| crystal | symmetry | method | ΔHf [eV atom⁻¹] |
|---|---|---|---|
| La6SiN4 | Cmcm | r²SCAN | -1.27 |
| Sr8AsN4 | F-43m | r²SCAN+rVV10 | -0.78 |